compound  system  theory  remark  enthalpy barrier at 298 K with respect to the free reactants on the singlet potential energy surface [kJ/mol]
homogeneous gas-phase silylation step GeH₄ + SiH₂Cl₂ → GeH₃SiHCl₂ + H₂  -  r²SCAN-D4//ωB97X-D3(BJ)  not checked against measurements  236.7
homogeneous gas-phase protolytic reaction between Nb(OH)₂Cl₃ and H₂O producing Nb(OH)₃Cl₂ and HCl  -  PBE0-D3(BJ)//ωB97X-D3(BJ)  the same calculation in ωB97M-V missed its lab check on activation energies; the saddle lies below the separated products  3.2
YCl₃ + SiH₂I₂ → YCl₂I + SiH₂ClI (gas-phase ligand exchange)  -  r²SCAN-D4//ωB97X-D3(BJ)  not checked against measurements  7.3
gas-phase ligand exchange Rh(Me-amd)(CO)2 + SiH2Cl2 → RhCl(CO)2 + SiH2ClN(C(CH3)(NCH3))(CH3)  Me-amd: N,N'-dimethylacetamidinate  ωB97M-V//ωB97X-D3(BJ)  not checked against measurements; the saddle lies below the separated products; a lower saddle may exist  16.5